| Compound | Symmetry | Functional | Remark | Highest optical phonon frequency at Γ [cm-1] |
|---|---|---|---|---|
| Ra2SH2 | I4/mmm | DFT (PBEsol) | without LO-TO splitting | 875 |
| Ga2TeSe | P3m1 | BEEF-vdW | without LO-TO splitting | 275 |
| AlB2-type WB2 | P6/mmm | BLYP | without LO-TO splitting | 794 |
| carbon diselenide | P4_2/mnm | HSE06+D3 | without LO-TO splitting | 1315 |
| Zr2TiCrN4 | Imma | SevenNet-l3i5 (machine-learned potential) | without LO-TO splitting | 533 |
| Zr3Ni4Zn2 | C2/m | MACE-MPA-0 (machine-learned potential) | without LO-TO splitting | 196 |
| Ta4Ni3 | P6/mmm | MACE-MPA-0 (machine-learned potential) | without LO-TO splitting | 288 |
| CrPdAu6 | C2/m | SevenNet-l3i5 (machine-learned potential) | without LO-TO splitting | 154 |
| Rh3Au | Pm-3m | MACE-MPA-0 (machine-learned potential) | without LO-TO splitting | 185 |
| Fe3PtNi12 | P4/mmm | EAM (force field) | without LO-TO splitting | 310 |
| Sc4AsSe4 | C2/m | PET-OMAD-S (machine-learned potential) | without LO-TO splitting | 264 |
| CrSn12 | Im-3 | DFT (r2SCAN) | without LO-TO splitting | 107 |